According to HSE06 on r2SCAN geometries, an O atom (bonded to 2 In and 1 Zn; 2.73 Å from the defect) at an O vacancy (charge 0; the missing O was bonded to 1 In, 2 Ga and 1 Zn; nearest metals Zn at 1.7 Å, Ga at 1.8 Å, Ga at 1.9 Å, In at 2.5 Å and Zn at 3.7 Å) in InGaZnO4 (amorphous, low density, 5.24 g/cm³) (remark: such values missed their lab check; a learned potential made the glass) has a ¹⁷O quadrupolar coupling constant C_Q of 4.65 MHz.